{"formula": "GaMg2SbO6", "sg": "R3", "case": "ion: Cu, by: interstitial", "xc": "the learned potential PET-MAD (on structures that it relaxed and DFT didn't)", "Cu interstitial migration energy Em (machine learning interatomic potential) [eV]": 0.80, "3D migration barrier of interstitial Cu (machine-learning potential) [eV]": 1.97}
{"formula": "H/OH/SH-terminated Si(111) (1:1:1)", "xc": "VASP (HSE06)", "E_vac − E_VBM [eV]": 5.25, "χ [eV]": 4.08}
{"formula": "LiC2", "sg": "P6/mmm", "case": "(0001) slab", "xc": "PBE", "remark": "perhaps lowered by a distortion", "surface energy [J/m^2]": 0.23}
{"formula": "Cs3C8", "sg": "R-3m", "case": "(0001) slab, another cut", "xc": "r2SCAN+rVV10", "surface energy [J/m^2]": 0.15}
{"formula": "WB2P4", "sg": "P63mc", "xc": "G0W0 with spin-orbit coupling", "calculated energy band gap [eV]": 0.82}
{"formula": "ThTeO4", "sg": "Pca21", "xc": "r2SCAN+D4", "density ρ [g/cm^3]": 8.05}
{"formula": "Cu2SrSe2", "sg": "Pnma", "xc": "r²SCAN", "net magnetization [μB/atom]": 0.00}
{"formula": "IrNi4Zr", "sg": "F-43m", "xc": "PBE", "net magnetization [μB/atom]": 0.20}
{"formula": "ReBiPbO7", "sg": "P-3", "xc": "HSE06", "calculated energy band gap [eV]": 3.26}
{"formula": "cubic BN, doped with 10^19.78 cm⁻³ Be, grown at 1700 °C with anion share 1 and 10^−1 bar of hydrogen, annealed at 700 °C", "xc": "VASP (PBEsol)", "remark": "hydrogen from H2 or its compound with the anion, whichever gives it the lower chemical potential", "acceptor ionization energy EA [eV]": 0.174}
{"formula": "Tb2AlC2H", "sg": "R-3m", "xc": "r²SCAN", "remark": "4f moments left out", "net magnetization [μB/atom]": 0.00}
{"formula": "crystal of GaAs with zinc doping of 10^15.15 per cm³, thermally annealed at 475 °C following 875 °C growth at anion share 0.3 under hydrogen at 10^−1 bar", "xc": "VASP (PBEsol)", "log₁₀ of the hole density in cm⁻³": 16.62, "decimal logarithm of the compensation charge density in cm⁻³": 12.73, "decimal logarithm of the solubility in atoms per cubic centimetre": 20.52, "μ − μ_sat [eV]": -1.69}
{"formula": "pyrite-type NiAs2", "sg": "Pa-3", "xc": "r²SCAN", "formation enthalpy [eV atom⁻¹]": -0.26}
{"formula": "InP: InP with 2 C and 2 O added, and 1 In and 1 P removed, in charge state −2, structure ef2d87", "xc": "Our DFT code (PBEsol)", "E_rel (start = 0) [eV]": -3.30}
{"formula": "PbAuCa", "sg": "Pnma", "case": "(101) slab, another cut", "xc": "r²SCAN", "work function φ [eV]": 4.06}
{"formula": "Rb3BN2", "sg": "I4/mmm", "case": "(101) slab", "xc": "r2SCAN+rVV10", "surface energy [J/m^2]": 0.20}
{"formula": "portlandite calcium hydroxide", "case": "(0001) slab", "xc": "r2SCAN+rVV10", "surface energy [J/m^2]": 0.24, "experiment": "Ca(OH)2 (P-3m1): mean surface energy = 1.18 J/m² (296 K, total surface energy, heat of solution)"}
{"formula": "Hg3Nb2Ta4C3", "sg": "P-3m1", "xc": "r²SCAN", "formation enthalpy [eV atom⁻¹]": -0.44}
{"formula": "ReAl", "sg": "P4/nmm", "xc": "PBE", "volume per atom [Å³/atom]": 14.4}
{"formula": "Y2TlF7", "sg": "Cmmm", "xc": "r²SCAN", "volume per atom [Å³/atom]": 17.2}
{"formula": "CAN-structured SiGeO4 incorporating 12 μ-CH2 groups", "xc": "Our DFT code (rVV10)", "static dielectric constant εs": 4.09, "E_bind(H2O) [kJ mol⁻¹]": 47.0, "density ρ [g/cm^3]": 2.15}
{"formula": "La2SbO2", "sg": "I4/mmm", "case": "(100) slab", "xc": "r2SCAN+rVV10", "surface energy [J/m^2]": 0.89}
{"formula": "Ru4SiP", "sg": "P21/m", "xc": "r²SCAN", "formation enthalpy [eV atom⁻¹]": -0.43}
{"formula": "Th3S2", "sg": "I4/mmm", "case": "(001) slab", "xc": "PBE", "work function φ [eV]": 2.86}